Simulation summary

| Formula | Space group | Case | Theory | Work function φ [eV] |
|---|---|---|---|---|
| Ru2CoCu | P-6m2, #187 | (11-20) face, 3.9 Å film | DFT-r2SCAN | 4.30 |